At the PBEsol+U level, VTiO₃ in #148 shows a frequency of the highest polar LO mode of 675 cm-1.
According to r²SCAN, Mo₄TbNa₅O₁₆ in #88 has a frequency of the highest polar LO mode of 950 cm-1.
According to r2SCAN and r2SCAN+rVV10, Fe(C4H4N8)(SCN)2·2H2O in P-1 has a frequency of the highest polar LO mode of 3414 cm-1.
According to r²SCAN, hexagonal Y₂O₃ in #164 has a frequency of the highest polar LO mode of 649 cm-1.
At the r²SCAN level, Al₄MgS₇ in #31 shows a frequency of the highest polar LO mode of 534 cm-1.
At the r²SCAN level, alpha′-AlH₃ shows a frequency of the highest polar LO mode of 1994 cm-1.
At the r2SCAN+U and HSE06 level, V2O3 in P-1 shows a frequency of the highest polar LO mode of 820 cm-1.
According to r2SCAN and r2SCAN+rVV10, Sr2Ca2SbAsO in I4mm has a frequency of the highest polar LO mode of 387 cm-1.
According to r²SCAN, BaPtTeO6 in P312 has a frequency of the highest polar LO mode of 676 cm-1.
At the r2SCAN and r2SCAN+rVV10 level, zinc-blende CdTe in #216 shows a frequency of the highest polar LO mode of 166 cm-1. Measurements on it find a zone-centre LO phonon of 21 meV (zincblende, approximate).
At the r²SCAN level, TiIn₂CaO₆ in #146 shows a frequency of the highest polar LO mode of 675 cm-1.
At the r2SCAN+U and HSE06 level, SrCoAs2O7 in P21/c shows a frequency of the highest polar LO mode of 930 cm-1.
According to r2SCAN and r2SCAN+rVV10, orthorhombic Sb2Se3 in Pnma has a frequency of the highest polar LO mode of 231 cm-1.
According to r²SCAN, SrSeO4 in P21/c has a frequency of the highest polar LO mode of 950 cm-1.
At the r²SCAN level, Zn₂PN₃ in #36 shows a frequency of the highest polar LO mode of 1095 cm-1.
At the r2SCAN and r2SCAN+rVV10 level, SrCl₂·6H₂O in #150 shows a frequency of the highest polar LO mode of 3679 cm-1.